At the r²SCAN level, an O atom (bonded to 1 In, 1 Ga and 1 Zn; 3.68 Å from the defect) at interstitial H (charge +1; as a hydroxyl; nearest metals Ga at 2.3 Å, Zn at 2.6 Å, In at 2.6 Å, Zn at 3.1 Å and Zn at 3.4 Å) in amorphous InGaZnO4 of low density (5.24 g/cm³) (remark: such values missed their lab check; a learned potential made the glass) shows an oxygen-17 quadrupolar coupling C_Q of 4.68 MHz and an asymmetry parameter η of the electric field gradient tensor of 0.72.
According to ωB97M-V//ωB97X-D3(BJ), the reactant complex of the gas-phase ligand exchange SiH3N(CH3)2 + AlI3 → SiH3I + Al(N(CH3)2)I2 (S = 0) (remark: not checked against measurements) has a relative enthalpy ΔH at 298 K (isolated reactants taken as zero) of -147.0 kJ mol⁻¹.
According to PBEsol on rescaled r2SCAN geometries, an unsupported (111) film with a thickness of 3.11 nm, made of NiSi2 (space group Fm-3m) (30-atomic-layer slab, both surfaces Si-terminated, unrelaxed spacing of 0.78 Å to the subsurface Ni layer, T = 300 K, transport along [10-1]) (remark: not checked against measurements) has a width-normalized ballistic conductance of 19.2 G₀/nm, a ballistic conductance per unit cross-sectional area of 0.477 ×10¹⁵ S/m², a conductance per unit cross section relative to bulk in the ballistic limit of 0.817 and a σ/σ_bulk in the constant relaxation time approximation with τ = τ_bulk of 0.660.
According to PBEsol + Boltzmann transport with a constant mean free path, SrCo2Al9 (space group P6/mmm) (at the r2SCAN equilibrium geometry) (remark: not checked against measurements) has a transverse orbital magnetoresistance Δρ/ρ at Bλ = 100 T nm (averaged over three axes) of 0.86 %, a transverse orbital magnetoresistance Δρ/ρ at Bλ = 1000 T nm (averaged over three axes) of 24 %, an orbital Δρ/ρ (B ∥ I, three-axis average, Bℓ = 100 T nm) of 0.31 % and an orbital Δρ/ρ (B ∥ I, three-axis average, Bℓ = 1000 T nm) of 8.1 %.
At the r²SCAN level, an O atom (bonded to 4 In; 3.53 Å from the defect) at interstitial H (charge +1; as a hydroxyl; nearest metals In at 2.6 Å, In at 2.7 Å, Zn at 2.9 Å, In at 2.9 Å and In at 3.1 Å) in amorphous indium gallium zinc oxide with an atomic ratio of In:Ga:Zn = 3:1:1 (remark: such values missed their lab check; a learned potential made the glass; the sign means little, as η is near 1) shows an oxygen-17 quadrupolar coupling C_Q of -2.46 MHz and an asymmetry parameter η of the electric field gradient tensor of 0.96.
According to r2SCAN molecular dynamics, one impact of a neutral 12 eV He atom on pristine Si(100) in the p(2×2) asymmetric-dimer structure (θ = 0° from the surface normal, impact parameter b = 1.79 Å (Si, top layer) and 0.84 Å (Si, depth 1.4 Å), T_slab = 0 K, depth = 0 at the topmost host atom, negative above) (remark: one trajectory, not a mean) has a slab kinetic energy at 0.5 fs of 0.00 eV, a slab kinetic energy at 3.3 fs of 0.00 eV, a slab kinetic energy at 6 fs of 0.00 eV, a slab kinetic energy at 8.9 fs of 0.02 eV, a slab kinetic energy at 11.9 fs of 0.07 eV and a slab kinetic energy at 15.2 fs of 0.23 eV.
At the BEEF-vdW on rescaled rev-vdW-DF2 geometries level, W in place of one Si atom in the top plane of the Si-terminated C49-TiSi2(021) surface (axes a < c < b) (remark: the same calculation in rev-vdW-DF2 missed its lab check on pure metals; the real surface would probably be partly covered by its own adatoms; metastable, as the impurity lies lower away from the site) shows a substitutional formation energy E_form (W supplied by solid tungsten, Si removed to solid silicon) of 2.60 eV and an energy change on moving the impurity to this site from an equivalent site 5.4 Å below the surface of 0.69 eV.
According to LDA, w-AlN:In with In at 16.7% of cation sites, located in every other (0001) cation plane (unstrained Al40In8N48 supercell) has a clamped static relative permittivity perpendicular to the c axis of 8.75 and a c-axis static dielectric constant, strain-clamped of 9.97.